Calculated properties

We ran r2SCAN meta-GGA on a random solid solution of Mg0.75Zn0.25WO4 (space group P2/c, no. 13) and found that its ΔH_mix is -0.2 meV per atom, its interaction parameter Ω is -0.006 eV per shared site, its density is 7.15 g/cc and its volume in excess of the Vegard's law prediction is 0.0 %.